Calculated properties

CrAmO3 [Pnma]
functional: r²SCAN+U
O 2p electron count per atom (filled states): 4.9
band center ε_2p − E_VBM of occupied O states: -4.45 eV

YCuGa2Al [I-4m2]
functional: r2SCAN
density of electronic states at ε_F: 0.19 per eV per atom

ZrTiSn [P4/nmm]
functional: r2SCAN
bare plasma frequency ω_pl: 3.23 eV
r.m.s. Fermi speed: 3.99 ×10⁵ m/s
ρ_0λ product: 19.7 ×10⁻¹⁶ Ω m²
smallest intraband plasma frequency: 2.23 eV
largest principal plasma frequency: 3.63 eV
electrical resistivity times electron mean free path (ρ·λ) for transport along the best axis: 16.0 ×10⁻¹⁶ Ω m²

CaIrInSn [C2/m]
functional: r2SCAN
mean ε2 over 800–2500 nm (interband only, no Drude term): 25